{"formula": "Al3Nb", "sg": "I4/mmm", "case": "0.2 at.% excess Nb, D022 structure", "xc": "r²SCAN + dilute-defect thermodynamics", "remark": "this method missed its lab check on diffusion in compounds; uses lower magnetic states in which it wasn't relaxed", "Q_eff ∥ c (300 °C, Nb antisite-vacancy pair, formation + migration) [eV]": 2.94}